Simulation summary

monoclinic Ba₂CdB₂O₆ (C2/m, no. 12), uniaxial [010] strain of +2% by HSE06 => calculated VBM–CBM gap 5.08 eV
orthorhombic Zr₂VB₄ (Immm, no. 71), at the lattice parameters of Ta₂VB₄ by r2SCAN => frequency of the lowest Γ-point optical mode (negative values denote imaginary frequencies) 207.3 1/cm
Sn2PbGe3Te6 (P1) by PBEsol => volumetric mass density 6.783 g/cc, mean nearest-neighbour distance 2.902 Å, a 7.495 Å, b-axis lattice constant 7.545 Å, unit-cell parameter c 7.557 Å, average bond length from Ge to its 6 closest atoms 3.026 Å
monoclinic YMoN₃ (P2₁/m, no. 11) by PBEsol (remark: doubtful) => average high-frequency dielectric constant 8.211, long-wavelength refractive index n_∞ averaged over polarisation directions 2.865
tetragonal Ti₄CuAl₃ (P4/mmm, no. 123) by PBEsol => V/N 15.2 Å³/atom
tetragonal FeNiAl₂ (P4/mmm, no. 123), at the lattice parameters of FePdAl₂ by r2SCAN => density of states N(E) averaged over approximately E_F ± 0.2 eV 0.491 states/eV per atom, Fermi-surface average of v_F 3.286 10⁵ m/s
monoclinic AgSr₂Br₅ (C2/c, no. 15) by r2SCAN => frequency of the lowest Γ-point optical mode (negative values denote imaginary frequencies) 31.11 1/cm, average high-frequency dielectric constant 3.608, long-wavelength refractive index n_∞ averaged over polarisation directions 1.899
orthorhombic GeSiO₄ (Cmmm, no. 65), at the lattice parameters of SnSiO₄ by CAM-B3LYP => calculated VBM–CBM gap 6.20 eV
rhombohedral MgSnSe₂ (R3̄m, no. 166) by BEEF-vdW => V/N 25.2 Å³/atom
Ruddlesden-Popper Ba₂ZrO₄ (I4/mmm, no. 139), -4.5% (001) biaxial strain by SevenNet-l3i5+D3(BJ) (machine-learned potential) => strain energy E_s 58.22 meV/atom, mean in-plane stress (negative in compression) -13.45 GPa
tetragonal RhPdCu₆ (P4/mmm, no. 123), at the lattice parameters of RhNiCu₆ by LDA => calculated VBM–CBM gap 0.00 eV
monoclinic In₃Ga₃P₅Bi (Cm, no. 8) by PBEsol => arithmetic mean of the Voigt and Reuss shear moduli 33.30 GPa, VRH Young's modulus 85.27 GPa, highest phonon frequency at q = 0 for the cell used in the calculation 347.4 1/cm, Voigt-Reuss-Hill Poisson ratio ν_VRH 0.280, polycrystalline longitudinal sound velocity 4.578 km s⁻¹, isotropic aggregate V_S 2.529 km s⁻¹
tetragonal ScZr₂ (I4/mmm, no. 139) by WC => density of states N(E) averaged over approximately E_F ± 0.2 eV 1.639 states/eV per atom
orthorhombic Sc₃Ti₃In₂ (Amm2, no. 38) by HSE06 (remark: doubtful) => V/N 21.0 Å³/atom
Mg3BN3 (P4/mmm) by rMGGAC (remark: doubtful) => harmonic average of the effective mass of holes over crystal directions 0.840 m0
monoclinic Mg₃ZnSe₂Te₂ (C2, no. 5) by PBEsol => V/N 28.4 Å³/atom
orthorhombic Mg₂CuIn (Cmmm, no. 65) by PET-OMat-S (machine-learned potential) => enthalpy of formation -0.01 eV/atom
KLiZnSe2 (I-4m2) by PBEsol => elastic stiffness c13 14.36 GPa, elastic stiffness c33 48.76 GPa, elastic stiffness c44 9.55 GPa, Voigt-Reuss-Hill Poisson ratio ν_VRH 0.271, polycrystalline longitudinal sound velocity 3.570 km s⁻¹, isotropic aggregate V_S 2.000 km s⁻¹
orthorhombic Mg₃S₂Se (Immm, no. 71) by r2SCAN => arithmetic mean of the Voigt and Reuss shear moduli 53.68 GPa, VRH Young's modulus 130.2 GPa, Voigt-Reuss-Hill Poisson ratio ν_VRH 0.213, polycrystalline longitudinal sound velocity 6.743 km s⁻¹, isotropic aggregate V_S 4.071 km s⁻¹
monoclinic KLa₂NbO₆ (C2/m, no. 12), -2% (001) biaxial strain by PBEsol => strain energy E_s 8.134 meV/atom, mean in-plane stress (negative in compression) -4.327 GPa
tetragonal Sc₅Ga₃N₈ (P4mm, no. 99) by r2SCAN+D3(BJ)-ATM => V/N 10.7 Å³/atom
Cd4ZnSTe4 (R3m), -1.5% biaxial strain in the (11-20) plane by HSE06 => frequency of the lowest Γ-point optical mode (negative values denote imaginary frequencies) 22.34 1/cm
cubic Pt₂CuIn (Fm3̄m, no. 225) by HSE06 => density of states N(E) averaged over approximately E_F ± 0.2 eV 0.368 states/eV per atom, Fermi-surface average of v_F 8.805 10⁵ m/s
rhombohedral Ga₅N₂PAs₂ (R3m, no. 160) by PET-OMAD-S (machine-learned potential) (remark: without LO-TO splitting) => highest optical phonon frequency at Γ 605 1/cm